- MgZnSe2 (space group R3m): r²SCAN softest optical mode frequency at q = 0 (negative if unstable) 55.79 cm^-1, lattice thermal conductivity at 300 K, averaged over x, y and z 14.09 W m-1 K-1, κ$_L$ (⊥ c, 300 K) 14.57 W m-1 K-1, c-axis κ$_{lat}$ at 300 K 13.13 W m-1 K-1, average κ$_L$ at 300 K (isotopically pure) 15.02 W m-1 K-1